DFT results

crystal; case; functional; remark; average reaction energy per molecule [eV]; reaction energy for returning the most weakly bound molecule to the layer [eV]
amorphous Al2O3 with 7.2×10¹⁴ OH/cm²; full inhibitor layer of octylphosphonic acid (bound by OctPO3H2 → OctPO3H2*), inhibitor coverage 4.5 nm⁻² (molecules), 1.11 nm² cell; rev-vdW-DF2//r²SCAN+rVV10; "r2SCAN+rVV10 missed its lab check on layers' densities and losses; one patch of a glass that a learned potential made; some protons have moved; the slab has a lower form"; -2.10; -1.81
clean (110) surface of molybdenum; full inhibitor layer of butyl(dimethylamino)dimethylsilane (bound by SiMe2(nBu)(NMe2) → SiC8H20N* + ½ H2), inhibitor coverage 2.0 nm⁻² (molecules), 1.54 nm² cell; rev-vdW-DF2//r²SCAN+rVV10; r2SCAN+rVV10 missed its lab check on layers' densities and losses; -1.32; -0.79
β-Si3N4(0001) with 6.0 OH/nm² and 6.0 NH/nm²; full inhibitor layer of trimethoxy(propyl)silane (bound by Si(nPr)(OMe)3 + H* → SiC5H13O2* + CH4O), inhibitor coverage 2.0 nm⁻² (molecules), 1.50 nm² cell; r²SCAN+rVV10; "this method missed its lab check on layers' densities and losses; the slab has a lower form; this layer may not form"; -0.83; -1.01
amorphous HfO2 with 6.7×10¹⁴ OH/cm²; full inhibitor layer of trimethylamine (bound by NMe3 → NMe3*), inhibitor coverage 1.7 nm⁻² (molecules), 1.19 nm² cell; r²SCAN+rVV10; "this method missed its lab check on layers' densities and losses; one more molecule would fit; one patch of a glass that a learned potential made; this layer may not form"; -0.97; -0.73